With PET-MAD-S 1.6 (machine-learned potential), we obtain for Ge9Si in I-4m2 ([001], [100] shear strain component = +2.4%) a lowest optical phonon at the zone centre (negative if imaginary) of 59.44 cm⁻¹.
Calculations on B-phase vanadium dioxide ((001) plane strained biaxially by +1.6%) with PBE yield a magnetic moment of 0.33 μB/atom.
Calculations on ZnMg in P-6m2 ((0001) biaxial strain, ε∥ = +1.5%, ε⊥ = 0) with r2SCAN (remark: without LO-TO splitting) yield a highest zone-center phonon of 254 cm-1.
Calculations on Co2PtNiAl4 in P4/mmm with MACE-MPA-0 (machine-learned potential) yield a formation energy of -0.70 eV/atom.